DFT results

- Fe2Ge2O7 in C2/m, monoclinic: PBE+U maximum spin magnetic moment on a single atom 4.300 μ_B
- CdSn5O6 in Cm, monoclinic: MACE-MPA-0+D3(BJ) (machine-learned potential) K_0 50 GPa